Relaxed structures from a DFT study of SiH(NMe2)3 adsorbed on Si0.5Ge0.5(100)-(2×1), with one Cl on each dimer atom

They can include metastable forms and reference structures, such as a clean host or a free molecule. Learned potentials proposed many of the starting structures, and made any amorphous part.

A slab (C6Cl8Ge28H35N3Si29), relaxed in r2SCAN+rVV10 with the first 32 atoms held:
109
Lattice="11.0667 0 0 0 11.0667 0 0 0 32" pbc="T T F"
H 3.596 0.844 5.008
H 9.13 0.837 5.006
H 4.705 1.918 5.013
H 10.255 1.961 5.027
H 0.814 3.579 5.035
H 6.37 3.603 5.013
H 1.926 4.693 5.019
H 7.489 4.716 5.039
H 9.122 6.337 5.039
H 3.593 6.367 5
H 4.722 7.495 5.027
H 10.248 7.492 5.04
H 0.82 9.111 5.042
H 6.348 9.117 5.04
H 1.931 10.231 5.012
H 7.464 10.232 5.009
Ge 2.767 0 5.954
Ge 8.3 0 5.954
Si 0 2.767 5.954
Ge 5.533 2.767 5.954
Ge 2.767 5.533 5.954
Si 8.3 5.533 5.954
Si 0 8.3 5.954
Si 5.533 8.3 5.954
Si 1.383 1.383 7.337
Ge 6.917 1.383 7.337
Si 4.15 4.15 7.337
Ge 9.683 4.15 7.337
Si 1.383 6.917 7.337
Si 6.917 6.917 7.337
Ge 4.15 9.683 7.337
Ge 9.683 9.683 7.337
Si 2.725 2.805 8.668
Si 0.047 5.514 8.696
Ge 5.537 5.533 8.717
Ge 2.752 8.281 8.735
Si 8.258 8.302 8.682
Si 5.546 11.048 8.709
Ge 0.002 0.043 8.758
Ge 8.332 2.742 8.778
Ge 4.114 1.382 9.987
Ge 9.66 6.897 9.986
Si 1.365 4.127 10.12
Si 6.939 4.162 10.059
Si 1.4 9.701 10.061
Si 9.714 1.4 10.216
Ge 4.162 6.924 10.207
Ge 6.903 9.665 10.156
Ge 5.54 2.772 11.366
Si 8.281 5.539 11.372
Ge 11.054 8.319 11.366
Si 2.769 11.056 11.377
Si 0.034 2.767 11.564
Ge 2.727 5.494 11.588
Si 5.535 8.308 11.629
Ge 8.336 11.061 11.612
Si 1.431 1.297 12.822
Si 6.967 6.844 12.84
Ge 6.834 1.416 12.93
Ge 4.22 4.1 12.925
Ge 9.655 4.229 12.862
Ge 1.296 6.965 12.923
Si 9.771 9.628 12.891
Si 4.103 9.769 12.851
Si 5.012 0.449 14.13
Ge 3.269 2.187 14.102
Ge 7.762 3.329 14.131
Si 6.036 5.095 14.12
Ge 8.81 7.776 14.078
Ge 2.243 8.886 14.095
Si 0.472 10.612 14.078
Si 10.549 6.037 14.15
Cl 11.038 0.057 15.996
Cl 5.544 5.624 16.035
Cl 2.718 2.704 16.13
Cl 11.004 5.552 16.085
Cl 8.225 8.298 16.095
Cl 5.489 11.021 16.058
Cl 8.287 2.857 16.177
Cl 2.74 8.42 16.15
H 0.341 2.241 17.803
H 8.022 0.6 17.96
H 0.425 9.321 18.09
H 2.164 0.529 18.161
H 8.765 10.074 18.163
H 10.416 7.943 18.374
C 8.137 10.819 18.654
C 11.04 2.012 18.811
H 9.956 2.131 18.807
C 0.141 8.565 18.82
H 7.141 10.378 18.801
H 1.009 7.913 18.992
C 1.765 0.44 19.179
N 0.329 0.658 19.192
H 0.399 2.764 19.493
H 2.001 10.509 19.551
H 2.295 1.172 19.806
N 8.724 0.146 19.914
H 7.811 2.054 20.072
N 10.777 9.186 20.053
Si 10.363 10.834 20.25
C 7.944 1.121 20.641
H 9.503 7.623 20.71
H 6.942 0.732 20.866
C 10.359 8.222 21.052
H 0.109 7.529 21.29
H 8.431 1.368 21.585
H 10.518 0.094 21.697
H 10.068 8.729 21.974

A slab (C6Cl8Ge28H35N3Si29), relaxed in r2SCAN+rVV10 with the first 32 atoms held:
109
Lattice="11.0667 0 0 0 11.0667 0 0 0 32" pbc="T T F"
H 3.596 0.844 5.008
H 9.13 0.837 5.006
H 4.705 1.918 5.013
H 10.255 1.961 5.027
H 0.814 3.579 5.035
H 6.37 3.603 5.013
H 1.926 4.693 5.019
H 7.489 4.716 5.039
H 9.122 6.337 5.039
H 3.593 6.367 5
H 4.722 7.495 5.027
H 10.248 7.492 5.04
H 0.82 9.111 5.042
H 6.348 9.117 5.04
H 1.931 10.231 5.012
H 7.464 10.232 5.009
Ge 2.767 0 5.954
Ge 8.3 0 5.954
Si 0 2.767 5.954
Ge 5.533 2.767 5.954
Ge 2.767 5.533 5.954
Si 8.3 5.533 5.954
Si 0 8.3 5.954
Si 5.533 8.3 5.954
Si 1.383 1.383 7.337
Ge 6.917 1.383 7.337
Si 4.15 4.15 7.337
Ge 9.683 4.15 7.337
Si 1.383 6.917 7.337
Si 6.917 6.917 7.337
Ge 4.15 9.683 7.337
Ge 9.683 9.683 7.337
Si 2.725 2.804 8.668
Si 0.047 5.513 8.696
Ge 5.537 5.533 8.717
Ge 2.752 8.281 8.735
Si 8.258 8.302 8.682
Si 5.545 11.048 8.709
Ge 0.002 0.043 8.758
Ge 8.332 2.742 8.778
Ge 4.114 1.382 9.988
Ge 9.66 6.897 9.986
Si 1.365 4.126 10.12
Si 6.938 4.161 10.059
Si 1.4 9.701 10.061
Si 9.714 1.4 10.216
Ge 4.162 6.923 10.208
Ge 6.903 9.665 10.156
Ge 5.539 2.772 11.367
Si 8.281 5.538 11.371
Ge 11.054 8.318 11.365
Si 2.769 11.056 11.378
Si 0.034 2.767 11.564
Ge 2.727 5.493 11.589
Si 5.535 8.307 11.629
Ge 8.335 11.061 11.612
Si 1.431 1.296 12.824
Si 6.967 6.843 12.84
Ge 6.834 1.415 12.93
Ge 4.22 4.099 12.927
Ge 9.654 4.229 12.861
Ge 1.296 6.964 12.922
Si 9.77 9.627 12.89
Si 4.103 9.768 12.852
Si 5.013 0.448 14.131
Ge 3.269 2.185 14.105
Ge 7.762 3.328 14.131
Si 6.036 5.094 14.121
Ge 8.809 7.775 14.077
Ge 2.243 8.885 14.095
Si 0.471 10.61 14.077
Si 10.548 6.036 14.15
Cl 11.03 0.05 15.994
Cl 5.545 5.624 16.036
Cl 2.716 2.698 16.134
Cl 11.003 5.549 16.085
Cl 8.22 8.3 16.092
Cl 2.741 8.417 16.149
Cl 5.493 11.018 16.058
Cl 8.29 2.853 16.176
H 0.362 2.197 17.826
H 8.013 0.655 18.011
H 2.153 0.445 18.133
H 0.369 9.262 18.068
H 8.755 10.121 18.144
H 10.345 7.899 18.368
C 8.133 10.848 18.67
C 0.002 1.962 18.835
H 9.987 2.102 18.846
C 0.087 8.507 18.8
H 7.138 10.404 18.81
H 0.948 7.841 18.952
C 1.768 0.35 19.156
N 0.337 0.596 19.195
H 0.451 2.695 19.522
H 1.99 10.41 19.511
H 2.322 1.064 19.784
N 8.733 0.128 19.939
N 10.756 9.127 20.045
H 7.838 2.036 20.173
Si 10.367 10.781 20.257
C 7.965 1.08 20.706
H 9.459 7.584 20.703
H 6.961 0.692 20.921
C 10.33 8.164 21.04
H 0.069 7.454 21.264
H 10.539 0.023 21.704
H 8.458 1.287 21.656
H 10.059 8.668 21.969

A slab (C6Cl8Ge28H35N3Si29), relaxed in r2SCAN+rVV10 with the first 32 atoms held:
109
Lattice="11.0667 0 0 0 11.0667 0 0 0 32" pbc="T T F"
H 3.596 0.844 5.008
H 9.13 0.837 5.006
H 4.705 1.918 5.013
H 10.255 1.961 5.027
H 0.814 3.579 5.035
H 6.37 3.603 5.013
H 1.926 4.693 5.019
H 7.489 4.716 5.039
H 9.122 6.337 5.039
H 3.593 6.367 5
H 4.722 7.495 5.027
H 10.248 7.492 5.04
H 0.82 9.111 5.042
H 6.348 9.117 5.04
H 1.931 10.231 5.012
H 7.464 10.232 5.009
Ge 2.767 0 5.954
Ge 8.3 0 5.954
Si 0 2.767 5.954
Ge 5.533 2.767 5.954
Ge 2.767 5.533 5.954
Si 8.3 5.533 5.954
Si 0 8.3 5.954
Si 5.533 8.3 5.954
Si 1.383 1.383 7.337
Ge 6.917 1.383 7.337
Si 4.15 4.15 7.337
Ge 9.683 4.15 7.337
Si 1.383 6.917 7.337
Si 6.917 6.917 7.337
Ge 4.15 9.683 7.337
Ge 9.683 9.683 7.337
Si 2.725 2.805 8.668
Si 0.046 5.514 8.696
Ge 5.537 5.532 8.717
Ge 2.753 8.28 8.736
Si 8.258 8.302 8.682
Si 5.545 11.048 8.709
Ge 0.001 0.043 8.756
Ge 8.331 2.743 8.781
Ge 4.114 1.383 9.987
Ge 9.659 6.897 9.985
Si 1.366 4.128 10.12
Si 6.937 4.164 10.063
Si 1.399 9.701 10.058
Si 9.716 1.4 10.215
Ge 4.164 6.92 10.209
Ge 6.902 9.665 10.155
Ge 5.538 2.773 11.369
Si 8.28 5.544 11.374
Ge 11.055 8.318 11.364
Si 2.766 11.057 11.374
Si 0.036 2.767 11.563
Ge 2.728 5.492 11.592
Si 5.536 8.305 11.628
Ge 8.337 11.059 11.609
Si 1.435 1.299 12.825
Si 6.969 6.849 12.85
Si 4.097 9.763 12.842
Ge 6.84 1.417 12.925
Ge 4.218 4.097 12.935
Ge 9.654 4.229 12.856
Ge 1.297 6.967 12.923
Si 9.77 9.624 12.887
Si 5.022 0.434 14.113
Ge 3.28 2.172 14.112
Ge 7.763 3.331 14.13
Si 6.038 5.094 14.118
Si 10.552 6.03 14.146
Ge 8.818 7.777 14.092
Ge 2.236 8.891 14.1
Si 0.464 10.618 14.074
Cl 10.975 0.102 15.966
Cl 5.557 5.623 16.039
Cl 5.515 10.95 16.023
Cl 11.018 5.516 16.072
Cl 8.29 8.31 16.122
Cl 2.761 2.644 16.162
Cl 8.258 2.889 16.185
Cl 2.73 8.419 16.155
H 8.219 0.223 17.78
H 0.405 2.546 17.767
H 6.276 1.567 18.189
H 1.207 0.357 18.503
H 10.006 3.212 18.5
C 10.866 2.57 18.682
H 6.259 3.258 18.695
H 7.498 9.317 18.781
C 6.486 2.236 19.024
Si 8.801 0.719 19.055
N 10.438 1.238 19.064
C 0.495 0.362 19.339
N 7.873 2.123 19.426
H 0.414 3.027 19.471
H 0.152 10.407 19.5
H 5.796 1.989 19.845
C 7.89 9.26 19.798
H 8.466 8.328 19.885
N 8.714 10.413 20.083
H 1.045 0.69 20.232
H 8.071 4.056 20.238
C 8.201 3.005 20.527
H 7.036 9.187 20.487
H 9.238 2.865 20.835
H 7.558 2.823 21.401
C 9.217 10.432 21.44
H 9.822 0.258 21.61
H 9.849 9.556 21.643
H 8.402 10.427 22.177

A slab (C6Cl8Ge28H35N3Si29), relaxed in r2SCAN+rVV10 with the first 32 atoms held:
109
Lattice="11.0667 0 0 0 11.0667 0 0 0 32" pbc="T T F"
H 3.596 0.844 5.008
H 9.13 0.837 5.006
H 4.705 1.918 5.013
H 10.255 1.961 5.027
H 0.814 3.579 5.035
H 6.37 3.603 5.013
H 1.926 4.693 5.019
H 7.489 4.716 5.039
H 9.122 6.337 5.039
H 3.593 6.367 5
H 4.722 7.495 5.027
H 10.248 7.492 5.04
H 0.82 9.111 5.042
H 6.348 9.117 5.04
H 1.931 10.231 5.012
H 7.464 10.232 5.009
Ge 2.767 0 5.954
Ge 8.3 0 5.954
Si 0 2.767 5.954
Ge 5.533 2.767 5.954
Ge 2.767 5.533 5.954
Si 8.3 5.533 5.954
Si 0 8.3 5.954
Si 5.533 8.3 5.954
Si 1.383 1.383 7.337
Ge 6.917 1.383 7.337
Si 4.15 4.15 7.337
Ge 9.683 4.15 7.337
Si 1.383 6.917 7.337
Si 6.917 6.917 7.337
Ge 4.15 9.683 7.337
Ge 9.683 9.683 7.337
Si 2.725 2.805 8.668
Si 0.046 5.514 8.697
Ge 5.536 5.533 8.717
Ge 2.752 8.281 8.734
Si 8.259 8.3 8.683
Si 5.546 11.047 8.708
Ge 0.001 0.044 8.757
Ge 8.331 2.744 8.778
Ge 4.115 1.381 9.984
Ge 9.66 6.897 9.989
Si 1.365 4.128 10.12
Si 6.938 4.164 10.06
Si 1.4 9.701 10.059
Si 9.714 1.402 10.214
Ge 4.162 6.923 10.208
Ge 6.903 9.664 10.156
Ge 5.538 2.773 11.363
Si 8.28 5.539 11.376
Ge 11.056 8.322 11.366
Si 2.771 11.056 11.373
Si 0.033 2.768 11.564
Ge 2.727 5.494 11.589
Si 5.535 8.307 11.629
Ge 8.337 11.062 11.61
Si 1.434 1.298 12.817
Si 6.967 6.846 12.844
Si 4.102 9.768 12.849
Ge 6.833 1.416 12.923
Ge 4.218 4.097 12.926
Ge 9.654 4.228 12.866
Ge 1.294 6.964 12.923
Si 9.77 9.63 12.89
Si 5.013 0.449 14.123
Ge 3.268 2.184 14.107
Ge 7.76 3.323 14.134
Si 6.036 5.091 14.116
Si 10.541 6.042 14.149
Ge 8.806 7.785 14.085
Ge 2.242 8.884 14.095
Si 0.478 10.614 14.069
Cl 11.052 0.093 15.982
Cl 5.54 5.616 16.032
Cl 5.505 11.012 16.046
Cl 2.717 2.69 16.137
Cl 10.987 5.558 16.087
Cl 8.266 8.315 16.11
Cl 8.26 2.841 16.184
Cl 2.737 8.416 16.151
H 8.574 10.746 17.618
H 5.382 8.667 17.8
H 10.534 9.212 18.206
H 9.084 6.867 18.311
H 6.212 7.189 18.306
H 8.074 5.446 18.617
C 5.515 7.963 18.635
H 7.118 10.623 18.613
C 8.208 10.598 18.641
H 4.542 7.488 18.821
C 8.792 6.146 19.073
H 8.556 0.386 19.241
C 10.114 9.237 19.219
N 8.667 9.331 19.177
H 9.68 5.562 19.352
H 10.421 8.327 19.736
H 10.562 10.094 19.743
H 4.924 10.415 19.679
N 6.017 8.601 19.83
N 8.239 6.82 20.227
Si 7.669 8.434 20.261
C 5.123 9.591 20.384
H 4.155 9.144 20.641
H 7.038 5.218 20.927
C 7.825 5.904 21.271
H 5.55 10.021 21.291
H 8.672 5.296 21.612
H 7.724 8.903 21.675
H 7.438 6.454 22.13
